{"formula": "RbNaBa2F6", "sg": "P21/c", "xc": "DFT-r2SCAN", "calculated band-gap energy [eV]": 6.85}